Calculated properties

We ran LAK on r2SCAN geometries on Ti-substituted beta-Ga2O3 (C2/m, Ga-site fraction 1.67%, dopant concentration 6.3×10²⁰ cm⁻³) (neutral dopants periodically arranged on sites with 6-fold oxygen coordination, undoped lattice constants from r2SCAN, SOC omitted) (remark: the same calculation in HSE06 missed its lab check; dopant states pin the Fermi level, so the carrier count is an estimate) and found that its electron optical effective mass along a from the rigid bands of the pristine host at equal carrier density is 0.293 m0, its optical mass for E ∥ b in the rigid-band model of the undoped crystal at matched electron density is 0.295 m0 and its rigid-band optical effective mass of the undoped host along c* at the same electron density is 0.285 m0.